DFT results

[r2SCAN meta-GGA] amorphous 2:3:1 indium-gallium-zinc oxide, Ga atom (with a share of the trapped electrons; neighbours O at 1.86, 1.90 and 1.91 Å; nearest metal In at 2.61 Å; 1.95 Å from the defect) at an O vacancy with one H 4.2 Å away (charge -1; as H on metal; the missing O was bonded to 2 In and 2 Ga; the metals nearest to the vacant site are In at 1.6 Å, Zn at 1.8 Å, Ga at 1.9 Å, Ga at 3.1 Å and Ga at 3.6 Å) (remark: not checked against measurements; a learned potential made the glass; it may ionize in a larger cell; metals trap two of the electrons, and in HSE06 such forms are almost never as stable as charge +1; without the cell's charged background, about 0.2 eV higher per unit of positive charge; with the core hole its sign may differ): initial-state Ga 1s core-level shift (CLS) from the mean Ga binding energy in the defect-free film = -0.17 eV, Ga 1s BE shift (initial state only, same atom, defective minus pristine) = 0.34 eV
[r2SCAN meta-GGA] amorphous indium gallium oxide with an atomic In:Ga ratio of 1:2, Ga atom (bonded to 4 O; 3.28 Å from the defect) at an O vacancy (charge 0; the missing O was bonded to 2 In and 1 Ga; nearest metals In at 1.6 Å, Ga at 1.8 Å, In at 2.7 Å, Ga at 3.0 Å and Ga at 3.3 Å) (remark: not checked against measurements; a learned potential made the glass; with the core hole its sign may differ): initial-state Ga 1s core-level shift (CLS) from the mean Ga binding energy in the defect-free film = 0.18 eV, Ga 1s BE shift (initial state only, same atom, defective minus pristine) = -0.17 eV
[r2SCAN meta-GGA] amorphous gallium zinc oxide with an atomic Ga:Zn ratio of 5:1, Ga atom (bonded to 4 O; 3.47 Å from the defect) at an O vacancy holding one H (charge -1; as H on metal; the missing O was bonded to 3 Ga; nearest metals Ga at 1.5 Å, Ga at 1.5 Å, Ga at 1.8 Å, Ga at 3.3 Å and Ga at 3.5 Å) (remark: not checked against measurements; a learned potential made the glass; metals trap two of the electrons; without the cell's charged background, about 0.2 eV higher per unit of positive charge; with the core hole its sign may differ): initial-state Ga 1s core-level shift (CLS) from the mean Ga binding energy in the defect-free film = 0.28 eV, Ga 1s BE shift (initial state only, same atom, defective minus pristine) = -0.07 eV
[r2SCAN meta-GGA] amorphous gallium zinc oxide with an atomic Ga:Zn ratio of 2:1, Ga atom (with a share of the trapped electrons; neighbours O at 1.87, 1.95 and 2.01 Å; nearest metal Zn at 2.49 Å; 1.68 Å from the defect) at an O vacancy (charge 0; the missing O was bonded to 2 Ga and 1 Zn; nearest metals Zn at 1.6 Å, Ga at 1.7 Å, Ga at 2.4 Å, Ga at 3.1 Å and Ga at 3.2 Å) (remark: not checked against measurements; a learned potential made the glass; with the core hole its sign may differ): initial-state Ga 1s core-level shift (CLS) from the mean Ga binding energy in the defect-free film = -0.09 eV, Ga 1s BE shift (initial state only, same atom, defective minus pristine) = -0.11 eV
[r2SCAN meta-GGA] amorphous indium gallium oxide with an atomic In:Ga ratio of 1:5, Ga atom (bonded to 5 O; 3.77 Å from the defect) at interstitial H (charge +1; as a hydroxyl; nearest metals Ga at 2.3 Å, Ga at 2.6 Å, Ga at 2.8 Å, Ga at 2.8 Å and Ga at 2.8 Å) (remark: not checked against measurements; a learned potential made the glass; without the cell's charged background, about 0.2 eV higher per unit of positive charge; with the core hole its sign may differ): initial-state Ga 1s core-level shift (CLS) from the mean Ga binding energy in the defect-free film = 0.04 eV, Ga 1s BE shift (initial state only, same atom, defective minus pristine) = 0.05 eV
[r2SCAN meta-GGA] amorphous In-Ga-Zn oxide (In:Ga:Zn = 1:4:1), Ga atom (bonded to 6 O; 3.65 Å from the defect) at interstitial H (charge +1; as a hydroxyl; nearest metals Ga at 2.5 Å, Ga at 2.6 Å, Ga at 2.6 Å, Ga at 3.1 Å and Ga at 3.2 Å) (remark: not checked against measurements; a learned potential made the glass; without the cell's charged background, about 0.2 eV higher per unit of positive charge; with the core hole its sign may differ): initial-state Ga 1s core-level shift (CLS) from the mean Ga binding energy in the defect-free film = 0.09 eV, Ga 1s BE shift (initial state only, same atom, defective minus pristine) = 0.22 eV
[r2SCAN meta-GGA] amorphous 3:2:1 indium-gallium-zinc oxide, Ga atom (bonded to 4 O; 3.40 Å from the defect) at interstitial H (charge -1; as H on metal; nearest metals Ga at 1.6 Å, Zn at 1.8 Å, Ga at 2.9 Å, Ga at 3.2 Å and In at 3.4 Å) (remark: not checked against measurements; a learned potential made the glass; usually not the lowest form at this charge; without the cell's charged background, about 0.2 eV higher per unit of positive charge; with the core hole its sign may differ): initial-state Ga 1s core-level shift (CLS) from the mean Ga binding energy in the defect-free film = -0.16 eV, Ga 1s BE shift (initial state only, same atom, defective minus pristine) = -0.07 eV
[r2SCAN meta-GGA] amorphous form of Ga2O3, Ga atom (bonded to 6 O; 3.85 Å from the defect) at interstitial H (charge -1; as H on metal; nearest metals Ga at 1.7 Å, Ga at 1.9 Å, Ga at 2.8 Å, Ga at 3.2 Å and Ga at 3.3 Å) (remark: not checked against measurements; a learned potential made the glass; usually not the lowest form at this charge; without the cell's charged background, about 0.2 eV higher per unit of positive charge; with the core hole its sign may differ): initial-state Ga 1s core-level shift (CLS) from the mean Ga binding energy in the defect-free film = -0.62 eV, Ga 1s BE shift (initial state only, same atom, defective minus pristine) = -0.02 eV
[r2SCAN meta-GGA] amorphous gallium zinc oxide with an atomic Ga:Zn ratio of 1:1, Ga atom (bonded to 4 O; 3.37 Å from the defect) at interstitial H (charge +1; as a hydroxyl; nearest metals Zn at 2.4 Å, Zn at 2.4 Å, Zn at 2.6 Å, Ga at 2.7 Å and Zn at 2.7 Å) (remark: not checked against measurements; a learned potential made the glass; includes a lasting rearrangement of the glass; without the cell's charged background, about 0.2 eV higher per unit of positive charge; with the core hole its sign may differ): initial-state Ga 1s core-level shift (CLS) from the mean Ga binding energy in the defect-free film = 0.59 eV, Ga 1s BE shift (initial state only, same atom, defective minus pristine) = 0.12 eV